Simulation summary

1. cadmium zinc sulfide (CdZn2S3) (space group P3m1), -0.8% biaxial strain in the (0001) plane: DFT-PBEsol strain along the (0001) plane normal 0.555 %
2. hafnium titanium carbide (Hf2TiC3) (space group P-3m1), -1.5% biaxial strain in the (0001) plane: DFT-PBE strain along the (0001) plane normal 0.806 %
3. Sc2InN3 (space group P-3m1), -1.2% biaxial strain in the (0001) plane: DFT-PBE strain along the (0001) plane normal 0.595 %
4. layered LiNbO2, +1% biaxial strain in the (0001) plane: DFT-PBE strain along the (0001) plane normal -0.310 %
5. intermetallic YTiZr2 (space group P3m1), -1.5% biaxial strain in the (0001) plane: DFT-PBE strain along the (0001) plane normal 1.170 %
6. intermetallic RuCoNiAl6 (space group P-3m1), +2% biaxial strain in the (0001) plane: DFT-PBEsol strain along the (0001) plane normal -1.978 %
7. Co2Al5 (space group P63/mmc), +0.8% biaxial strain in the (0001) plane: DFT-PBEsol strain along the (0001) plane normal -0.379 %
8. ordered Ge1.5Si1.5N4 (space group P31c), +1% biaxial strain in the (0001) plane: DFT-r2SCAN strain along the (0001) plane normal -0.548 %
9. MgZn3O4 (space group P3m1), -0.5% biaxial strain in the (0001) plane: DFT-r2SCAN strain along the (0001) plane normal 0.511 %
10. Cd4S2SeTe (space group R3m), +2% biaxial strain in the (0001) plane: DFT-PBEsol strain along the (0001) plane normal -1.734 %
11. BaTiTe3 (space group P63/mmc), -2% biaxial strain in the (0001) plane: DFT-r2SCAN strain along the (0001) plane normal 1.306 %
12. aluminum indium nitride (Al5InN6) (space group P31m), +1.5% biaxial strain in the (0001) plane: DFT-PBE strain along the (0001) plane normal -0.850 %
13. InGaSe2 (space group P-3m1), +1.2% biaxial strain in the (0001) plane: PBE+D3(BJ) strain along the (0001) plane normal -0.722 %
14. SrHfCO (space group R3m), -1.6% biaxial strain in the (0001) plane: DFT-PBE strain along the (0001) plane normal 0.729 %
15. ilmenite-type ZnSnO3, +1% biaxial strain in the (0001) plane: DFT-PBEsol strain along the (0001) plane normal -0.928 %
16. CoCuSi4 (space group R-3m), +4.5% biaxial strain in the (0001) plane: DFT-PBEsol strain along the (0001) plane normal -3.251 %
17. intermetallic AgIn (space group P3m1), +1.6% biaxial strain in the (0001) plane: DFT-r2SCAN strain along the (0001) plane normal -1.459 %
18. HfTiCSi (space group R3m), +3% biaxial strain in the (0001) plane: DFT-r2SCAN strain along the (0001) plane normal -2.785 %
19. GeBi2Sb2Te7 (space group P-3m1), +3% biaxial strain in the (0001) plane: rev-vdW-DF2 strain along the (0001) plane normal -3.246 %
20. 8H-ZnS (space group P6_3mc), -2% biaxial strain in the (0001) plane: DFT-PBEsol strain along the (0001) plane normal 1.327 %
21. h-BN (space group P63/mmc), +2% biaxial strain in the (0001) plane: rev-vdW-DF2 strain along the (0001) plane normal 0.324 %
22. delafossite CuTaN2, -1.2% biaxial strain in the (0001) plane: DFT-r2SCAN strain along the (0001) plane normal 0.606 %
23. ordered InSe0.5S0.5 (space group P-6m2), -1.5% biaxial strain in the (0001) plane: PBE+D3(BJ) strain along the (0001) plane normal 1.027 %
24. ScInO3 (space group R32), -4.5% biaxial strain in the (0001) plane: DFT-PBE strain along the (0001) plane normal 4.531 %
25. KZn2BO3Cl2 (space group R32), -1.6% biaxial strain in the (0001) plane: DFT-PBEsol strain along the (0001) plane normal 2.310 %
26. indium gallium zinc oxide (InGaZnO4) (space group R3m), +1.2% biaxial strain in the (0001) plane: DFT-PBEsol strain along the (0001) plane normal -1.174 %
27. WN (space group P63mc), +1.5% biaxial strain in the (0001) plane: DFT-PBEsol strain along the (0001) plane normal -1.077 %
28. molybdenum chromium nitride (Mo7CrN8) (space group P3m1), +2.4% biaxial strain in the (0001) plane: DFT-PBEsol strain along the (0001) plane normal -1.586 %
29. HfZrS4 (space group P-3m1), -1.2% biaxial strain in the (0001) plane: PBE+D3(BJ) strain along the (0001) plane normal 0.451 %
30. zirconium niobium molybdenum nitride (ZrNb3Mo2N6) (space group P3m1), +1.2% biaxial strain in the (0001) plane: DFT-PBE strain along the (0001) plane normal -0.568 %
31. HfZrTiN3 (space group P3m1), +2.4% biaxial strain in the (0001) plane: DFT-r2SCAN strain along the (0001) plane normal -1.865 %
32. intermetallic BaAg2Ga (space group R-3m), +1.5% biaxial strain in the (0001) plane: DFT-PBEsol strain along the (0001) plane normal -1.065 %